First-principles data

formula & system & functional & remark & result \\
\hline
Ge–Bi pair (neutral atoms, isolated) & lowest state found, referenced to the free atoms & scalar-relativistic LDA & not checked against measurements & interaction energy (0.8 Å apart) 588.1 eV; interaction energy (0.9 Å apart) 359.2 eV; interaction energy (1 Å apart) 221.3 eV \\
Mg–La pair (neutral atoms, isolated) & lowest state found, referenced to the free atoms & scalar-relativistic LDA & not checked against measurements & interaction energy (0.25 Å apart) 7167.9 eV; interaction energy (0.3 Å apart) 4761.7 eV; interaction energy (0.35 Å apart) 3267.2 eV; interaction energy (0.4 Å apart) 2287.5 eV; interaction energy (0.45 Å apart) 1647.1 eV; interaction energy (0.5 Å apart) 1221.8 eV \\
Mn–Ni pair (neutral atoms, isolated) & lowest state found, referenced to the free atoms & scalar-relativistic r2SCAN & not checked against measurements & interaction energy (2 Å apart) -1.508 eV \\
an isolated pair of neutral Co and Mo atoms & lowest electronic state found, relative to the separate atoms & scalar-relativistic MP2 & not checked against measurements; far from CCSD(T), as second order isn't enough & interaction energy (1.2 Å apart) 30.33 eV; interaction energy (1.3 Å apart) 14.61 eV; interaction energy (1.4 Å apart) 5.800 eV; interaction energy (1.5 Å apart) 1.242 eV; interaction energy (1.6 Å apart) -3.449 eV \\
Sb–W pair (neutral atoms, isolated) & lowest state found, referenced to the free atoms & scalar-relativistic CCSD(T) & not checked against measurements & interaction energy (1 Å apart) 291.3 eV \\
an isolated pair of neutral Si and Ir atoms & lowest electronic state found, relative to the separate atoms & scalar-relativistic r2SCAN & not checked against measurements & interaction energy (0.25 Å apart) 10037.5 eV; interaction energy (0.3 Å apart) 6411.1 eV; interaction energy (0.35 Å apart) 4303.8 eV; interaction energy (0.4 Å apart) 2995.3 eV; interaction energy (0.45 Å apart) 2127.1 eV; interaction energy (0.5 Å apart) 1534.8 eV \\
an isolated pair of neutral Na and Rb atoms & lowest electronic state found, relative to the separate atoms & scalar-relativistic Hartree-Fock & not checked against measurements & interaction energy (0.2 Å apart) 7821.0 eV; interaction energy (0.25 Å apart) 4917.7 eV; interaction energy (0.3 Å apart) 3222.9 eV; interaction energy (0.35 Å apart) 2196.1 eV; interaction energy (0.4 Å apart) 1556.2 eV; interaction energy (0.45 Å apart) 1143.5 eV \\
In–W pair (neutral atoms, isolated) & lowest state found, referenced to the free atoms & scalar-relativistic LDA & not checked against measurements & interaction energy (0.9 Å apart) 430.0 eV; interaction energy (1 Å apart) 268.7 eV \\
an isolated pair of neutral S and Tl atoms & lowest electronic state found, relative to the separate atoms & scalar-relativistic LDA & not checked against measurements; lacks spin-orbit coupling, which matters here & interaction energy (1.6 Å apart) 7.217 eV; interaction energy (1.8 Å apart) 0.091 eV; interaction energy (2 Å apart) -2.780 eV; interaction energy (2.2 Å apart) -3.693 eV \\
Ru–I pair (neutral atoms, isolated) & lowest state found, referenced to the free atoms & scalar-relativistic r2SCAN & not checked against measurements & interaction energy (2.4 Å apart) -2.864 eV \\
Sc–Br pair (neutral atoms, isolated) & lowest state found, referenced to the free atoms & scalar-relativistic r2SCAN & not checked against measurements & interaction energy (2 Å apart) -2.555 eV; interaction energy (2.2 Å apart) -4.058 eV \\
an isolated pair of neutral Zn and Cs atoms & lowest electronic state found, relative to the separate atoms & scalar-relativistic MP2 & not checked against measurements & interaction energy (2.8 Å apart) 0.877 eV; interaction energy (3 Å apart) 0.506 eV; interaction energy (3.25 Å apart) 0.234 eV; interaction energy (3.5 Å apart) 0.090 eV; interaction energy (3.75 Å apart) 0.019 eV \\
Sc–W pair (neutral atoms, isolated) & lowest state found, referenced to the free atoms & scalar-relativistic LDA & not checked against measurements & interaction energy (0.3 Å apart) 8761.6 eV; interaction energy (0.35 Å apart) 5842.3 eV; interaction energy (0.4 Å apart) 3996.7 eV; interaction energy (0.45 Å apart) 2789.1 eV; interaction energy (0.5 Å apart) 1995.4 eV; interaction energy (0.6 Å apart) 1091.1 eV \\
Mg–Sr pair (neutral atoms, isolated) & lowest state found, referenced to the free atoms & scalar-relativistic ωB97M-V & not checked against measurements & interaction energy (0.2 Å apart) 8666.4 eV; interaction energy (0.25 Å apart) 5410.4 eV; interaction energy (0.3 Å apart) 3531.9 eV; interaction energy (0.35 Å apart) 2411.4 eV; interaction energy (0.4 Å apart) 1718.9 eV; interaction energy (0.45 Å apart) 1270.4 eV \\
an isolated pair of neutral Ca and Cs atoms & lowest electronic state found, relative to the separate atoms & scalar-relativistic Hartree-Fock & not checked against measurements & interaction energy (3.25 Å apart) 1.038 eV; interaction energy (3.5 Å apart) 0.722 eV; interaction energy (3.75 Å apart) 0.475 eV; interaction energy (4 Å apart) 0.262 eV \\
an isolated pair of neutral Ni and Ge atoms & lowest electronic state found, relative to the separate atoms & scalar-relativistic LDA & not checked against measurements & interaction energy (2 Å apart) -4.541 eV \\
an isolated pair of neutral Cl and I atoms & lowest electronic state found, relative to the separate atoms & scalar-relativistic MP2 & not checked against measurements & interaction energy (0.4 Å apart) 2966.4 eV; interaction energy (0.45 Å apart) 2160.5 eV; interaction energy (0.5 Å apart) 1624.5 eV; interaction energy (0.6 Å apart) 964.3 eV; interaction energy (0.7 Å apart) 579.1 eV; interaction energy (0.8 Å apart) 365.8 eV \\
He–Li pair (neutral atoms, isolated) & lowest state found, referenced to the free atoms & scalar-relativistic ωB97M-V & not checked against measurements & interaction energy (2 Å apart) 0.282 eV; interaction energy (2.2 Å apart) 0.224 eV; interaction energy (2.4 Å apart) 0.173 eV; interaction energy (2.6 Å apart) 0.132 eV; interaction energy (2.8 Å apart) 0.099 eV; interaction energy (3 Å apart) 0.073 eV \\
O–Bi pair (neutral atoms, isolated) & lowest state found, referenced to the free atoms & scalar-relativistic Hartree-Fock & not checked against measurements & interaction energy (0.5 Å apart) 1070.7 eV; interaction energy (0.6 Å apart) 602.4 eV; interaction energy (0.7 Å apart) 355.3 eV; interaction energy (0.8 Å apart) 217.9 eV \\
Ca–Bi pair (neutral atoms, isolated) & lowest state found, referenced to the free atoms & scalar-relativistic Hartree-Fock & not checked against measurements & interaction energy (0.7 Å apart) 776.2 eV; interaction energy (0.8 Å apart) 479.5 eV; interaction energy (0.9 Å apart) 311.3 eV; interaction energy (1 Å apart) 209.3 eV \\
Cr–Rh pair (neutral atoms, isolated) & lowest state found, referenced to the free atoms & scalar-relativistic ωB97M-V & not checked against measurements & interaction energy (1.2 Å apart) 36.38 eV; interaction energy (1.3 Å apart) 20.58 eV; interaction energy (1.4 Å apart) 11.29 eV; interaction energy (1.5 Å apart) 5.980 eV; interaction energy (1.6 Å apart) 2.679 eV; interaction energy (1.8 Å apart) -0.336 eV \\
Be–Al pair (neutral atoms, isolated) & lowest state found, referenced to the free atoms & scalar-relativistic LDA & not checked against measurements & interaction energy (1.2 Å apart) 11.26 eV; interaction energy (1.3 Å apart) 7.880 eV; interaction energy (1.4 Å apart) 5.287 eV; interaction energy (1.5 Å apart) 3.350 eV; interaction energy (1.6 Å apart) 1.953 eV; interaction energy (1.8 Å apart) 0.355 eV \\
S–Hf pair (neutral atoms, isolated) & lowest state found, referenced to the free atoms & scalar-relativistic CCSD(T) & not checked against measurements & interaction energy (0.45 Å apart) 2227.0 eV; interaction energy (0.5 Å apart) 1595.9 eV; interaction energy (0.6 Å apart) 865.6 eV; interaction energy (0.7 Å apart) 508.4 eV; interaction energy (0.8 Å apart) 314.4 eV \\
Co–Hf pair (neutral atoms, isolated) & lowest state found, referenced to the free atoms & scalar-relativistic PBE0 & not checked against measurements & interaction energy (0.7 Å apart) 677.3 eV; interaction energy (0.8 Å apart) 372.5 eV; interaction energy (0.9 Å apart) 211.0 eV \\
P–Cd pair (neutral atoms, isolated) & lowest state found, referenced to the free atoms & scalar-relativistic MP2 & not checked against measurements & interaction energy (1.3 Å apart) 30.10 eV; interaction energy (1.4 Å apart) 20.09 eV; interaction energy (1.5 Å apart) 13.22 eV; interaction energy (1.6 Å apart) 8.639 eV; interaction energy (1.8 Å apart) 3.557 eV; interaction energy (2 Å apart) 1.344 eV \\
Sc–Co pair (neutral atoms, isolated) & lowest state found, referenced to the free atoms & scalar-relativistic ωB97M-V & not checked against measurements & interaction energy (0.5 Å apart) 1047.8 eV; interaction energy (0.6 Å apart) 536.4 eV; interaction energy (0.7 Å apart) 284.8 eV; interaction energy (0.8 Å apart) 159.3 eV; interaction energy (0.9 Å apart) 92.60 eV; interaction energy (1 Å apart) 54.20 eV \\
H–Pd pair (neutral atoms, isolated) & lowest state found, referenced to the free atoms & scalar-relativistic LDA & not checked against measurements & interaction energy (0.05 Å apart) 8671.0 eV; interaction energy (0.07 Å apart) 5417.4 eV; interaction energy (0.1 Å apart) 3155.5 eV; interaction energy (0.125 Å apart) 2180.3 eV; interaction energy (0.15 Å apart) 1581.0 eV; interaction energy (0.2 Å apart) 927.6 eV \\
an isolated pair of neutral Rb and Nb atoms & lowest electronic state found, relative to the separate atoms & scalar-relativistic r2SCAN & not checked against measurements & interaction energy (0.7 Å apart) 748.0 eV; interaction energy (0.8 Å apart) 473.3 eV; interaction energy (0.9 Å apart) 307.0 eV; interaction energy (1 Å apart) 201.1 eV; interaction energy (1.1 Å apart) 133.7 eV; interaction energy (1.2 Å apart) 89.44 eV \\
an isolated pair of neutral H and Zr atoms & lowest electronic state found, relative to the separate atoms & scalar-relativistic Hartree-Fock & not checked against measurements & interaction energy (0.05 Å apart) 7664.5 eV; interaction energy (0.07 Å apart) 4801.4 eV; interaction energy (0.1 Å apart) 2817.0 eV; interaction energy (0.125 Å apart) 1959.7 eV; interaction energy (0.15 Å apart) 1423.9 eV; interaction energy (0.2 Å apart) 826.0 eV \\
W–Bi pair (neutral atoms, isolated) & lowest state found, referenced to the free atoms & scalar-relativistic r2SCAN & not checked against measurements; lacks spin-orbit coupling, which matters here & interaction energy (2 Å apart) 2.833 eV; interaction energy (2.2 Å apart) -0.789 eV; interaction energy (2.4 Å apart) -2.069 eV \\
an isolated pair of neutral F and Ti atoms & lowest electronic state found, relative to the separate atoms & scalar-relativistic MP2 & not checked against measurements & interaction energy (0.9 Å apart) 46.23 eV; interaction energy (1 Å apart) 27.20 eV; interaction energy (1.1 Å apart) 14.50 eV; interaction energy (1.2 Å apart) 6.046 eV; interaction energy (1.3 Å apart) 0.650 eV; interaction energy (1.4 Å apart) -2.560 eV \\
an isolated pair of neutral Be and Ag atoms & lowest electronic state found, relative to the separate atoms & scalar-relativistic PBE0 & not checked against measurements & interaction energy (0.4 Å apart) 757.5 eV; interaction energy (0.45 Å apart) 549.0 eV; interaction energy (0.5 Å apart) 409.1 eV; interaction energy (0.6 Å apart) 241.3 eV; interaction energy (0.7 Å apart) 147.2 eV; interaction energy (0.8 Å apart) 89.13 eV \\